DFT results

formula & symmetry & theory & remark & energy per atom referenced to the I$\bar{4}$ structure [meV/atom] \\
\hline
aluminium orthophosphate & P2$_{1}$ & MACE-MPA-0 (machine-learned potential) & - & 1.89 \\
LiH2N & P-421m & vdW-DF-C09 & - & 9.26 \\
wurtzite-stannite copper zinc tin sulphide & - & r2SCAN & doubtful: it includes the strain energy of another functional's geometry & 7.95 \\
zinc gallium sulfide & R3m & MACE-MPA-0+D3(BJ) (machine-learned potential) & - & 123.0 \\
wurtzstannite AZTS & - & LDA & doubtful: it includes the strain energy of another functional's geometry & 10.62 \\